With r²SCAN+D3(BJ), we obtain for a neutral Ga antisite on the Al site (Ga$_{\mathrm{Al}}$) in Ga$_3$AlSe$_2$S$_2$ [P3m1] (32-atom host supercell, chemical potentials taken from the elemental phases) an E$_{form}$ of 0.45 eV.
With r²SCAN+rVV10, we obtain for Ga$_2$AlBAs$_4$ (010) [Cm] (d$_{slab}$ = 3.8 Å) a surface energy per unit area of 0.67 J m-2.
With PBEsol+D3, we obtain for a Tl substitutional on Hg (Tl$_{\mathrm{Hg}}$) in Mg$_2$HgSe$_3$ [Cc] (site fraction 1/6) (remark: doubtful) a net spin magnetisation per cell of 0.500 μ_B and a largest single-site spin moment (m$_{max}$) of 0.107 μ_B.
Calculations on YTlGeBr$_6$ (11-20) [P312] (d$_{slab}$ = 10.8 Å) with r²SCAN+SOC (remark: doubtful: it includes the strain energy of another functional's geometry) yield a surface energy per unit area of 0.18 J m-2.